| formula | system | theory | remark | result |
|---|---|---|---|---|
| wurtzite Al0.67Sc0.33N with Zn on 4.17% of the cation sites and Ti on 4.17% of the cation sites | stress-free, one quasi-random Al28Sc16Ti2Zn2N48 cell, single domain | r2SCAN+rVV10 | - | electronic (clamped-ion) part of the piezoelectric coefficient e33 -0.56 C/m²; internal-strain term of e33 3.25 C/m²; C33 (clamped-ion) 355 GPa |
| wurtzite GaN doped with 16.7% B on the cation sites | single-domain (0001) epitaxial film, +1% biaxial strain, alloy modeled by one Ga40B8N48 SQS | r2SCAN+rVV10 | linear only in small strains; functionals disagree widely | electronic (clamped-ion) part of the piezoelectric coefficient e33 -0.84 C/m²; internal-strain term of e33 -0.28 C/m² |
| wz-AlN:Zn,Ti with 16.7% Zn and 16.7% Ti as percentages of all cation sites | single-domain (0001) epitaxial film, +1% biaxial strain, alloy modeled by one Al32Zn8Ti8N48 SQS | r2SCAN+rVV10 | - | electronic (clamped-ion) part of the piezoelectric coefficient e33 -0.65 C/m²; internal-strain term of e33 2.55 C/m²; C33 (clamped-ion) 405 GPa |
| Hf0.5Zr0.5O2, polar orthorhombic phase (Pca21) | single-domain (001) epitaxial film at -2% in-plane biaxial strain, single Hf16Zr16O64 SQS, 1 ∥ long axis, 3 ∥ polarization defined relative to the fluorite phase | r2SCAN+rVV10 | - | electronic (clamped-ion) part of the piezoelectric coefficient e33 0.68 C/m²; internal-strain term of e33 -1.58 C/m²; C33 (clamped-ion) 454 GPa |
| wurtzite GaN with Ca on 8.33% of the cation sites and Ge on 8.33% of the cation sites | stress-free, one quasi-random Ga40Ca4Ge4N48 cell, single domain | r2SCAN+rVV10 | - | electronic (clamped-ion) part of the piezoelectric coefficient e33 -0.82 C/m²; internal-strain term of e33 1.63 C/m²; C33 (clamped-ion) 424 GPa |
| wz-AlN:Ca,Si with 8.33% Ca and 8.33% Si as percentages of all cation sites | single-domain (0001) epitaxial film, -1% biaxial strain, alloy modeled by one Al40Ca4Si4N48 SQS | r2SCAN+rVV10 | - | electronic (clamped-ion) part of the piezoelectric coefficient e33 -0.49 C/m²; internal-strain term of e33 1.81 C/m²; C33 (clamped-ion) 468 GPa |
| wurtzite GaN with Be on 25% of the cation sites and Sn on 25% of the cation sites | stress-free, one quasi-random Ga24Be12Sn12N48 cell, single domain | r2SCAN+rVV10 | - | electronic (clamped-ion) part of the piezoelectric coefficient e33 -0.72 C/m²; internal-strain term of e33 1.83 C/m²; C33 (clamped-ion) 442 GPa |
| ZrO2 (polar orthorhombic, No. 29) doped with Mg and Ta on 3.12% and 6.25% of the cation sites respectively | mechanically free, single Zr29Ta2MgO64 SQS, monodomain, long axis as 1, polarization as 3, sign of P taken from the fluorite reference | r2SCAN+rVV10 | - | electronic (clamped-ion) part of the piezoelectric coefficient e33 0.65 C/m²; internal-strain term of e33 -2.33 C/m²; C33 (clamped-ion) 427 GPa |